Calculations on the initial uptake of HfCl4 after the inhibitor acetic acid (100 Pa; a full layer wherever it stays) on disordered RuO2 layer on Ru(0001), with 3.8 OH per nm² (a model of ruthenium's native oxide) versus amorphous SiO2 with 4.1 OH per nm² (at 10 Pa precursor) with transition-state theory on r²SCAN+rVV10 (no better than guessing on published processes) (remark: this method missed its lab check on sticking probabilities; first steps on ideal surfaces, not a film's selectivity; one patch of a glass that a learned potential made; the slab has a lower form; this approach missed its lab check on selectivity; uptake on SiO2 may be too low; uptake on oxidised Ru is rough) yield a log₁₀(r(oxidised Ru)/r(SiO2)), T = 250 °C of 2.9.